Simulation summary

* tetragonal O2Zr: SevenNet-0 (machine-learned potential) energy difference ΔE with respect to the fluorite structure -24.76 meV atom⁻¹
* baddeleyite-type HfO2: GGA-PBEsol energy difference ΔE with respect to the fluorite structure -69.45 meV atom⁻¹
* RuSi2 (space group P6/mmm): SCAN (remark: doubtful: it includes the strain energy of another functional's geometry) energy difference ΔE with respect to the fluorite structure 575.7 meV atom⁻¹
* CeO2 (space group P4_2/mnm): GGA-PBE energy difference ΔE with respect to the fluorite structure 120.3 meV atom⁻¹
* CaF2 (space group P4_2/mnm): GGA-PBEsol energy difference ΔE with respect to the fluorite structure 63.63 meV atom⁻¹
* CoSi2 (space group P6/mmm): SCAN (remark: doubtful: it includes the strain energy of another functional's geometry) energy difference ΔE with respect to the fluorite structure 895.0 meV atom⁻¹
* SrF2 (space group Pnma): r²SCAN (remark: doubtful: it includes the strain energy of another functional's geometry) energy difference ΔE with respect to the fluorite structure 29.16 meV atom⁻¹
* fluorite-type H2La (space group Fm-3m), initial structure: I4/mmm: TPSS (remark: doubtful: it includes the strain energy of another functional's geometry) energy difference ΔE with respect to the fluorite structure 0.57 meV atom⁻¹